B2GP-PLYP-D3(BJ)//ωB97X-D3(BJ) run on gaseous IF4, name: iodine tetrafluoride (remark: not checked against measurements) finished: vertical IE = 11.40 eV, adiabatic ionization potential = 9.73 eV, electron affinity at the fixed neutral geometry = 3.44 eV, EA_ad = 4.82 eV, first VDE of the corresponding monoanion = 5.23 eV
B2GP-PLYP-D3(BJ)//ωB97X-D3(BJ) run on gaseous WCl2(NH2), name: amidodichlorotungsten (remark: not checked against measurements) finished: vertical IE = 7.87 eV, electron affinity at the fixed neutral geometry = 1.04 eV
B2GP-PLYP-D3(BJ)//ωB97X-D3(BJ) run on gaseous ZrCl, name: zirconium monochloride (remark: a ground state's spin is unsure) finished: vertical IE = 6.58 eV
PBE0-D3(BJ)//ωB97X-D3(BJ) run on gaseous CrO2Cl2, name: dichlorodioxochromium (remark: not checked against measurements; the double hybrid and the other functionals disagree) finished: vertical IE = 11.82 eV, adiabatic ionization potential with rearrangement of the cation = 11.26 eV, electron affinity at the fixed neutral geometry = 3.47 eV, EA_ad = 3.98 eV, first VDE of the corresponding monoanion = 4.39 eV
B2GP-PLYP-D3(BJ)//ωB97X-D3(BJ) run on gaseous TaOF3, name: trifluorooxotantalum (remark: not checked against measurements) finished: vertical IE = 12.99 eV, adiabatic ionization potential = 12.06 eV, EA_ad = 0.87 eV, first VDE of the corresponding monoanion = 2.19 eV
CCSD(T)//ωB97X-D3(BJ) run on gaseous GeMe3I, name: iodotrimethylgermane (remark: not checked against measurements) finished: vertical IE = 9.03 eV, adiabatic ionization potential = 8.72 eV, adiabatic electron affinity (anion is a weakly bound complex of fragments) = 0.16 eV
ωB97M-V//ωB97X-D3(BJ) run on gaseous Hf(NEtMe), name: (ethylmethylamido)hafnium (remark: not checked against measurements) finished: vertical IE = 5.97 eV, adiabatic ionization potential = 5.82 eV
CCSD(T)//ωB97X-D3(BJ) run on gaseous BH3(NCMe), name: (acetonitrile)trihydridoboron (remark: not checked against measurements) finished: vertical IE = 10.42 eV, adiabatic ionization potential = 8.92 eV, EA_ad = 0.08 eV, first VDE of the corresponding monoanion = 1.29 eV
ωB97M-V//ωB97X-D3(BJ) run on gaseous AlMe2(SiH3), name: dimethyl(silyl)aluminium (remark: not checked against measurements) finished: vertical IE = 9.18 eV, adiabatic ionization potential = 8.35 eV, EA_ad = 0.35 eV, first VDE of the corresponding monoanion = 1.05 eV
PBE0-D3(BJ)//ωB97X-D3(BJ) run on gaseous ZrCp2, name: bis(cyclopentadienyl)zirconium (remark: not checked against measurements) finished: vertical IE = 5.34 eV, adiabatic ionization potential = 5.25 eV, electron affinity at the fixed neutral geometry = 0.35 eV, EA_ad = 0.43 eV, first VDE of the corresponding monoanion = 0.38 eV
ωB97M-V//ωB97X-D3(BJ) run on gaseous Rh(acac)(chd), name: (acetylacetonato)(1,3-cyclohexadiene)rhodium (remark: not checked against measurements) finished: vertical IE = 7.26 eV, adiabatic ionization potential = 6.96 eV, EA_ad = 0.17 eV, first VDE of the corresponding monoanion = 0.84 eV
CCSD(T)//ωB97X-D3(BJ) run on gaseous BHFCl, name: chlorofluoroborane finished: vertical IE = 12.46 eV, adiabatic ionization potential = 12.07 eV
PBE0-D3(BJ)//ωB97X-D3(BJ) run on gaseous PCl2(NCO), name: dichloro(isocyanato)phosphine (remark: not checked against measurements) finished: vertical IE = 10.02 eV, adiabatic ionization potential = 9.35 eV, EA_ad = 1.50 eV, first VDE of the corresponding monoanion = 3.68 eV
PBE0-D3(BJ)//ωB97X-D3(BJ) run on gaseous In(MeCp), name: (methylcyclopentadienyl)indium (remark: not checked against measurements) finished: vertical IE = 8.04 eV
B2GP-PLYP-D3(BJ)//ωB97X-D3(BJ) run on gaseous InMe2I, name: iododimethylindium (remark: not checked against measurements) finished: vertical IE = 8.87 eV, adiabatic ionization potential = 8.44 eV, EA_ad = 0.93 eV
ωB97M-V//ωB97X-D3(BJ) run on gaseous [LiH]2, name: lithium hydride dimer (remark: not checked against measurements) finished: vertical IE = 8.37 eV, adiabatic ionization potential = 7.13 eV
PBE0-D3(BJ)//ωB97X-D3(BJ) run on gaseous HfCl3(Me-amd), name: trichloro(N,N'-dimethylacetamidinato)hafnium (remark: not checked against measurements) finished: vertical IE = 8.51 eV, adiabatic ionization potential = 8.13 eV, electron affinity at the fixed neutral geometry = 0.19 eV, EA_ad = 0.59 eV, first VDE of the corresponding monoanion = 1.72 eV
ωB97M-V//ωB97X-D3(BJ) run on gaseous MnH(CO), name: carbonylhydridomanganese (remark: not checked against measurements) finished: vertical IE = 7.35 eV, adiabatic ionization potential = 6.73 eV
CCSD(T)//ωB97X-D3(BJ) run on gaseous MoF5Cl, name: chloropentafluoromolybdenum (remark: not checked against measurements) finished: vertical IE = 12.81 eV, adiabatic ionization potential = 11.52 eV
PBE0-D3(BJ)//ωB97X-D3(BJ) run on gaseous SiHBrI2, name: bromodiiodosilane finished: vertical IE = 9.37 eV
r²SCAN-D4//ωB97X-D3(BJ) run on gaseous CHI3, name: triiodomethane (remark: this method's mean absolute error is over its lab check's limit) finished: vertical IE = 8.67 eV
CCSD(T)//ωB97X-D3(BJ) run on gaseous SeO2F2, name: difluorodioxoselenium (remark: not checked against measurements) finished: vertical IE = 13.25 eV, adiabatic ionization potential = 12.73 eV, electron affinity at the fixed neutral geometry = 0.68 eV, first VDE of the corresponding monoanion = 4.70 eV
r²SCAN-D4//ωB97X-D3(BJ) run on gaseous CrOF4, name: tetrafluorooxochromium (remark: not checked against measurements; the double hybrid and the other functionals disagree) finished: vertical IE = 13.58 eV, adiabatic ionization potential with rearrangement of the cation = 13.15 eV
ωB97M-V//ωB97X-D3(BJ) run on gaseous S(O)H, name: hydridooxosulfur (remark: not checked against measurements) finished: vertical IE = 10.11 eV, adiabatic ionization potential = 9.98 eV, electron affinity at the fixed neutral geometry = 1.08 eV, first VDE of the corresponding monoanion = 1.32 eV
ωB97M-V//ωB97X-D3(BJ) run on gaseous FeI(CO)3, name: tricarbonyliodoiron (remark: not checked against measurements; a ground state's spin is unsure) finished: vertical IE = 8.31 eV, EA_ad = 2.59 eV
PBE0-D3(BJ)//ωB97X-D3(BJ) run on gaseous B(vinyl)2, name: divinylboron (remark: not checked against measurements) finished: vertical IE = 6.49 eV, adiabatic ionization potential = 6.44 eV, electron affinity at the fixed neutral geometry = 0.17 eV, EA_ad = 0.59 eV, first VDE of the corresponding monoanion = 0.91 eV
PBE0-D3(BJ)//ωB97X-D3(BJ) run on gaseous MoEtCl4, name: tetrachloro(ethyl)molybdenum (remark: not checked against measurements) finished: vertical IE = 8.68 eV, adiabatic ionization potential with rearrangement of the cation = 7.75 eV, electron affinity at the fixed neutral geometry = 3.11 eV, EA_ad = 3.55 eV, first VDE of the corresponding monoanion = 3.72 eV
r²SCAN-D4//ωB97X-D3(BJ) run on gaseous MnH(CO)3, name: tricarbonylhydridomanganese (remark: not checked against measurements; a ground state's spin is unsure) finished: vertical IE = 7.99 eV, adiabatic ionization potential = 8.10 eV, electron affinity at the fixed neutral geometry = 1.52 eV, EA_ad = 2.00 eV
B2GP-PLYP-D3(BJ)//ωB97X-D3(BJ) run on gaseous AlCl3(NH3), name: amminetrichloroaluminium (remark: not checked against measurements) finished: vertical IE = 10.85 eV, adiabatic ionization potential = 10.29 eV, electron affinity at the fixed neutral geometry = 0.14 eV, EA_ad = 0.32 eV, first VDE of the corresponding monoanion = 0.38 eV
CCSD(T)//ωB97X-D3(BJ) run on gaseous Se(SH), name: (sulfanyl)selenium (remark: not checked against measurements) finished: vertical IE = 9.13 eV, electron affinity at the fixed neutral geometry = 1.81 eV, EA_ad = 1.98 eV, first VDE of the corresponding monoanion = 2.04 eV
B2GP-PLYP-D3(BJ)//ωB97X-D3(BJ) run on gaseous [Cu(iPr-amd)]2, name: (N,N'-diisopropylacetamidinato)copper dimer (remark: not checked against measurements; the double hybrid and the other functionals disagree) finished: vertical IE = 7.36 eV, adiabatic ionization potential = 7.06 eV
CCSD(T)//ωB97X-D3(BJ) run on gaseous WOCl4, name: tetrachlorooxotungsten (remark: not checked against measurements) finished: vertical IE = 11.04 eV, adiabatic ionization potential = 10.40 eV, electron affinity at the fixed neutral geometry = 3.46 eV, EA_ad = 3.71 eV, first VDE of the corresponding monoanion = 3.87 eV